DFT results

Task: estimate the PET-MAD-S 1.6 (machine-learned potential) result for the neutral Si vacancy (V(Si)) (next to 2 Mo, 6 Si, 2 Ti and 2 W) in Ti2WMoSi4 (Pmm2) (32-site supercell, all Δμ = 0 relative to the elemental phases).
Answer: E_f 2.48 eV

Q: What does LDA give for a neutral C vacancy in Ti2CN (R-3m) (28-atom cell, from the pure elements) (remark: doubtful: it includes the strain energy of another functional's geometry)?
A: The E_f is 0.79 eV.

Q: What does LDA give for a neutral Th vacancy in ThTe2I2 (C2/m) (30-atom cell, from the pure elements) (remark: doubtful: it includes the strain energy of another functional's geometry)?
A: The E_f is 6.09 eV.

Q: What does PET-OMat-S (machine-learned potential) give for the neutral N vacancy (V(N)) in Hf2CN (P-3m1) (36-site supercell, all Δμ = 0 relative to the elemental phases)?
A: The E_f is 2.70 eV.

Task: estimate the PBEsol result for the neutral O vacancy (V(O)) (next to 1 W) in WMoO6 (P4/nmm) (32-site supercell, all Δμ = 0 relative to the elemental phases).
Answer: E_f 2.33 eV

Q: What does PBEsol give for the neutral Fe vacancy (V(Fe)) in FeNi3B4 (Pm) (32-site supercell, all Δμ = 0 relative to the elemental phases)?
A: The E_f is 2.34 eV.

Task: estimate the PET-OMat-S (machine-learned potential) result for a neutral Na-on-Ta antisite in Na2TaNbO6 (R-3) (40-atom cell, from the pure elements).
Answer: E_f 13.60 eV

Task: estimate the PBE result for a neutral O vacancy (site 3 of 5) in K2TaNbO6 (Pm) (30-atom cell, from the pure elements) (remark: doubtful: it includes the strain energy of another functional's geometry).
Answer: E_f 5.26 eV

Q: What does PBEsol give for a neutral Nb vacancy (site 2 of 2) in TaNb3O8 (Cmmm) (24-atom cell, from the pure elements)?
A: The E_f is 1.31 eV.

Q: What does PET-MAD-S 1.6 (machine-learned potential) give for the neutral C vacancy (V(C)) (site 2 of 2) in Hf2TaC3 (Immm) (30-site supercell, all Δμ = 0 relative to the elemental phases)?
A: The E_f is 1.43 eV.

Task: estimate the SevenNet-l3i5 (machine-learned potential) result for a neutral As antisite on the Ni site (As(Ni)) in nickeline (nickel arsenide) (Ni-rich case, periodic cell with 32 atoms).
Answer: E_f 1.96 eV

Q: What does MACE-MPA-0 (machine-learned potential) give for a neutral S vacancy in galena (PbS) (Fm-3m) (32-atom cell, Pb-rich)?
A: The E_f is 1.00 eV.

Task: estimate the PBE+D3(BJ) result for the neutral As vacancy (V(As)) (6-fold site) in Sb4As3Br3 (P-1) (40-site supercell, all Δμ = 0 relative to the elemental phases).
Answer: E_f 0.19 eV

Task: estimate the PBE result for a neutral Ge antisite on the Si site (Ge(Si)) (next to 2 Ge and 8 Mo) in V2Mo8Ge3Si3 (C2) (32-site supercell, all Δμ = 0 relative to the elemental phases).
Answer: E_f 0.82 eV

Task: estimate the PBEsol result for the neutral Zn vacancy (V(Zn)) (next to 3 S and 1 Se) in Zn2SSe (P3m1) (+3% biaxial (0001) strain, 36-atom supercell, elemental reference states).
Answer: E_f 3.61 eV

Task: estimate the PBEsol result for the neutral W vacancy (V(W)) in W2Mo3C5 (P-6m2) (40-site supercell, all Δμ = 0 relative to the elemental phases) (remark: doubtful: it includes the strain energy of another functional's geometry).
Answer: E_f 6.32 eV